Computed values

Compound	Space group	Method	Lowest ω_opt(Γ) (< 0 if imaginary) [cm⁻¹]	Mean electronic dielectric constant ε∞	n_avg (long-wavelength limit, mean over directions)	Double refraction (ne − no)
ordered AlP0.75As0.25	#160	GGA-PBEsol	67.17	8.605	2.933	-0.002